DFT results

CoCuAl$_{2}$ (space group I4/mmm, no. 139) (-1% strain applied along the [110] axis) was studied in PET-OMAD-S (machine-learned potential), where its atomic volume equals 12.0 Å^3/atom.